First-principles data

## Ca₂NbO₄ (space group I4/mmm, tetragonal)
r2SCAN results
volume per atom: 13.5 Å3/atom

## Bi2Te2Se (space group C2/m)
DD-RSH-CAM results
calculated bandgap energy: 0.55 eV
measured: Bi2Te2Se (R-3m): band gap 0.3 eV

## Ta₂VFeCo₂ (space group C2/m, monoclinic)
HSE06 results
compression modulus: 262 GPa

## Ta₄SiCN₂ (space group Pmm2, orthorhombic)
HSE06 results
calculated bandgap energy: 0.00 eV

## Rb₂SeCl₄I₂ (space group I4/mmm, tetragonal)
r2SCAN results
highest phonon frequency at q = 0 for the cell used in the calculation: 262.0 1/cm

## TaTiSi₂C₄ (space group P3m1, trigonal)
HSEsol results
compression modulus: 215 GPa

## TaCu₃ (space group P4/mmm, tetragonal)
LDA results
density of states within about 0.2 eV of the Fermi energy: 0.663 states/eV per atom
avg. Fermi velocity v_F: 4.768 10⁵ m/s

## CsLi₂Sb (space group R3̄m, rhombohedral)
PBEsol results
formation energy from the elements: -0.58 eV/atom

## Pb₂Cd₂S₃Te (space group Cm, monoclinic)
PBEsol results
Θ_D (elastic): 183.9 K

## Co₃Al (space group Fm3̄m, cubic)
PBEsol results
volume per atom: 11.0 Å3/atom

## KLi₂SbSe₄ (space group I4̄2m, tetragonal)
PET-OMat-S (machine-learned potential) results
single-crystal elastic constant C44: 10.87 GPa
isotropic Poisson ratio (VRH): 0.299
aggregate compressional wave velocity V_P: 3.017 km s⁻¹
transverse wave speed c_T in a polycrystalline solid: 1.614 km s⁻¹
Θ_D (elastic): 175.7 K

## MnNi₄ (space group Immm, orthorhombic)
HSE06 results
remark: doubtful: it relaxed to a cell whose proportions differ from the given one's by over 8%
calculated bandgap energy: 0.00 eV

## In₅NP₃As (space group Imm2, orthorhombic), -3% uniaxial strain along [100]
SevenNet-l3i5 (machine-learned potential) results
lowest optical-branch frequency at the BZ center (negative for an imaginary mode): 49.10 1/cm

## Sc₂Se (space group P3̄m1, trigonal)
r2SCAN results
volume per atom: 22.8 Å3/atom

## Sc₂MoAl₂Ga (space group C2/m, monoclinic)
HSE06 results
density of states within about 0.4 eV of the Fermi energy: 0.503 states/eV per atom
isotropic shear modulus μ (Hill approximation): 74.89 GPa
Hill-averaged Young's modulus: 184.9 GPa
highest phonon frequency at q = 0 for the cell used in the calculation: 426.8 1/cm
ΔH_mix relative to Sc₂MoAl₃ (R3̄m) and Sc₂MoGa₃ (R3̄m): -6.567 meV atom⁻¹
isotropic Poisson ratio (VRH): 0.235

## ZnPd3Cu4 (space group Im-3m)
PBEsol results
remark: doubtful: the cell and its end members may not have kept one structure
ΔH_mix relative to PdCu (Pm3̄m) and ZnCu (Pm3̄m): -46.52 meV atom⁻¹

## Hf₂ZrN (space group Cmmm, orthorhombic)
OFR2 results
formation energy from the elements: -1.08 eV/atom

## AuRhO2 (space group R-3m)
LDA results
remark: without LO-TO splitting
ω_max(Γ): 644 1/cm

## TiNbC₂ (space group R3̄m, rhombohedral)
AM05 results
volume per atom: 10.4 Å3/atom

## La2CuSi (space group Pmmm)
r2SCAN results
volume per atom: 25.0 Å3/atom

## cesium lead tribromide (space group R3̄c, rhombohedral)
TASK results
calculated minimum vertical band gap: 3.398 eV

## Y₂Ag₂Se₃S (space group Cm, monoclinic), at 6 GPa
HSE06 results
calculated minimum vertical band gap: 2.338 eV

## ScZn₂Ge (space group P4/mmm, tetragonal)
SCAN+rVV10 results
formation energy from the elements: -0.48 eV/atom

## Ag₂CdSiSSe₃ (space group Cm, monoclinic), +2% biaxial strain in the (001) plane
PBEsol results
calculated minimum vertical band gap: 0.412 eV

## MgGePAs (space group R3m, rhombohedral)
PBEsol results
compression modulus: 55 GPa

## W3Mo3Al2 (space group P-4m2)
HSE06 results
lowest optical-branch frequency at the BZ center (negative for an imaginary mode): 91.05 1/cm

## RhZn (space group Pm-3m), on the lattice of RhAl
r2SCAN results
avg. NN distance r_NN: 2.579 Å
average distance from the Zn site to its 8 nearest neighbors: 2.579 Å

## LaYRhPd (space group Amm2)
AM05 results
density of states within about 0.2 eV of the Fermi energy: 0.630 states/eV per atom
avg. Fermi velocity v_F: 4.237 10⁵ m/s

## In₅AlAs₂Sb₄ (space group P3m1, trigonal)
PBEsol results
volume per atom: 31.5 Å3/atom

## Ti3Cu4Sn2 (space group P-62m)
PBEsol results
volume per atom: 15.6 Å3/atom

## HfTi₂SnC₄ (space group P3m1, trigonal)
PBEsol results
isotropic shear modulus μ (Hill approximation): 50.95 GPa
Hill-averaged Young's modulus: 137.6 GPa
single-crystal elastic constant C11: 247.5 GPa
single-crystal elastic constant C12: 148.7 GPa
single-crystal elastic constant C13: 117.8 GPa

## Ba₂ScTaO₆ (space group P4/mmm, tetragonal)
PBEsol results
single-crystal elastic constant C33: 332.9 GPa
single-crystal elastic constant C44: 95.82 GPa
isotropic Poisson ratio (VRH): 0.240
aggregate compressional wave velocity V_P: 6.397 km s⁻¹
transverse wave speed c_T in a polycrystalline solid: 3.741 km s⁻¹
Θ_D (elastic): 514.7 K